Computed values

trigonal Ba2Zn2O2SeTe [P3m1], iodine-for-selenium substitution (ISe), 1 in every 4 substituted by HSE -> calculated gap between filled and empty levels 0.000 eV
cubic Ge3P4 [P-43m], neutral phosphorus vacancy defect (VP), 28 atoms/cell by r²SCAN -> calculated gap between filled and empty levels 0.000 eV
hexagonal zinc telluride [P6422], niobium-for-zinc substitution (NbZn), 1 in every 12 substituted by vdW-DF -> calculated gap between filled and empty levels 0.144 eV
monoclinic In4Ga3P6As [Cm], neutral indium vacancy defect (VIn) (site 2 of 4), 42 atoms/cell by HISS -> calculated gap between filled and empty levels 0.000 eV
monoclinic Ti2HgCl4 [C2/m] by LDA -> calculated gap between filled and empty levels 0.189 eV
Ga7As2Sb5 [Cm], neutral Sb vacancy (site 1 of 5), 42-atom cell by r²SCAN -> calculated gap between filled and empty levels 0.000 eV
Si13C [Imm2], P substituting for Si (site 3 of 7), 3.85% P by HSE -> calculated gap between filled and empty levels 0.000 eV
rhombohedral Al6C3N2 [R-3m], arsenic-for-aluminum substitution (AsAl) (next to 3 C), 1 in every 18 substituted by HSE -> calculated gap between filled and empty levels 0.000 eV, largest spin moment on one atom 0.000 μB
Ga3AlN2P2 [Amm2], Hg substituting for Al, 1 in 4 by r²SCANh -> calculated gap between filled and empty levels 0.000 eV
Ag2HgSnS2Te2 [Fmm2], Au substituting for Ag, 1 in 8 by r²SCAN+rVV10 -> calculated gap between filled and empty levels 0.081 eV
monoclinic SbP5 [Cm], tellurium-for-phosphorus substitution (TeP) (site 2 of 5), 1 in every 30 substituted by rVV10 -> calculated gap between filled and empty levels 0.000 eV
tetragonal AgAuGa2Se4 [I-4], cadmium-for-gallium substitution (CdGa) (site 1 of 2), 1 in every 10 substituted by SG4 -> calculated gap between filled and empty levels 0.000 eV
trigonal Cd5ZnS5Te [P3m1], thallium-for-cadmium substitution (TlCd) (site 3 of 5), 1 in every 20 substituted by HSE -> calculated gap between filled and empty levels 0.000 eV
germanium telluride, bromine-for-tellurium substitution (BrTe) (2-fold site) in a sheet, 1 in every 16 substituted by rev-vdW-DF2 -> calculated gap between filled and empty levels 0.000 eV
Ge5Si11 [Cm], neutral Si vacancy (site 3 of 11), 32-atom cell by r²SCAN -> calculated gap between filled and empty levels 0.000 eV
orthorhombic MgCd2S2Se [Imm2], arsenic-for-selenium substitution (AsSe), 1 in every 5 substituted by TM -> calculated gap between filled and empty levels 0.377 eV
In2Ga2P3As [Pm] by LDA -> calculated gap between filled and empty levels 0.200 eV
orthorhombic IrAsTe [Pmn21], neutral iridium vacancy defect (VIr), 24 atoms/cell by rSCAN -> calculated gap between filled and empty levels 0.000 eV
monoclinic Hf2ZrPd4Si4 [C2/m], neutral antisite hafnium on the palladium sublattice (HfPd), 33 atoms/cell by GGA-PBEsol -> calculated gap between filled and empty levels 0.000 eV
pyrite-type lead dioxide, sulfur-for-oxygen substitution (SO), 1 in every 32 substituted by HSE -> calculated gap between filled and empty levels 0.120 eV
monoclinic Ge3Si13 [C2], neutral germanium vacancy defect (VGe) (site 2 of 2), 48 atoms/cell by HSEsol -> calculated gap between filled and empty levels 0.144 eV
orthorhombic ZrSi2C3 [Pmm2], neutral interstitial hydrogen atom (H(i)), 24 atoms/cell by AM05 -> calculated gap between filled and empty levels 0.000 eV
trigonal Zn8S5SeTe2 [P3m1], neutral antisite sulfur on the tellurium sublattice (STe) (site 1 of 2), 64 atoms/cell by GGA-PBEsol -> calculated gap between filled and empty levels 0.165 eV
rock-salt tin selenide [Fm-3m], arsenic-for-selenium substitution (AsSe), 1 in every 16 substituted by HSE -> calculated gap between filled and empty levels 0.000 eV
Rb2SrCdAs2 [P-4m2], neutral Cd-on-Sr antisite, 24-atom cell by LDA -> calculated gap between filled and empty levels 0.165 eV
trigonal Mg2Cd3HgTe6 [P3m1], indium-for-mercury substitution (InHg), 1 in every 4 substituted by AM05 -> calculated gap between filled and empty levels 0.000 eV
monoclinic GeSb2Se2Te2 [Cm], bismuth-for-tellurium substitution (BiTe) (next to 3 Ge and 3 Sb), 1 in every 12 substituted by rVV10 -> calculated gap between filled and empty levels 0.000 eV
triclinic Cd3STe2 [P1], arsenic-for-tellurium substitution (AsTe) (site 1 of 4), 1 in every 8 substituted by r²SCAN -> calculated gap between filled and empty levels 0.000 eV
orthorhombic BiSbTe [Pnma], silicon-for-antimony substitution (SiSb), 1 in every 8 substituted by r²SCAN+D3(BJ)-ATM+SOC -> calculated gap between filled and empty levels 0.000 eV
monoclinic In2GaAl5N8 [Cm], neutral interstitial gallium (Ga(i)), 32 atoms/cell by B3LYP -> calculated gap between filled and empty levels 0.000 eV
tetragonal Cu2HgSnTe4 [I-42m], silicon-for-tellurium substitution (SiTe), 1 in every 16 substituted by GGA-PBEsol -> calculated gap between filled and empty levels 0.000 eV
rhombohedral Ba6Ni5O15 [R32], palladium-for-nickel substitution (PdNi) (site 2 of 3), 1 in every 5 substituted by optB88-vdW -> calculated gap between filled and empty levels 0.122 eV